DFT results

| crystal | symmetry | functional | remark | ΔH_f [eV per atom] |
|---|---|---|---|---|
| Ir2CrGaO8 | Immm | LDA | doubtful: it includes the strain energy of another functional's geometry | -1.65 |
| Mn4Al3GaGe4 | I4mm | GGA-PBEsol | - | -0.21 |
| CsLi5Bi2 | P3m1 | PET-MAD-S 1.6 (machine-learned potential) | - | -0.58 |
| C2Hf4SSi | No. 187 | PET-OMat-S (machine-learned potential) | - | -1.09 |
| VZn3 | No. 221 | HSE | doubtful: it includes the strain energy of another functional's geometry | -0.02 |
| AgPt5 | No. 65 | MACE-MPA-0 (machine-learned potential) | - | 0.03 |
| Al2GaHf | No. 123 | SG4 | - | -0.40 |
| BeCd2S2Te | No. 156 | r²SCAN | - | -0.57 |